Computed values

compound; symmetry; system; method; remark; Seebeck coefficient α for a doping density of 1e+18/cm³ at 900 K [μV K⁻¹]; Seebeck coefficient α for a doping density of 1e+19/cm³ at 900 K [μV K⁻¹]; Seebeck coefficient α for a doping density of 1e+20/cm³ at 900 K [μV K⁻¹]; Seebeck coefficient α for a doping density of 1e+21/cm³ at 900 K [μV K⁻¹]
InCl; Cmcm; holes; r2SCAN + spin-orbit coupling; -; 583; 391; 197; 45
K2YF5; Pnma; holes; HSE06 + spin-orbit coupling; The holes are so heavy that they may hop rather than move in bands, which the calculation assumes; 871; 673; 474; 276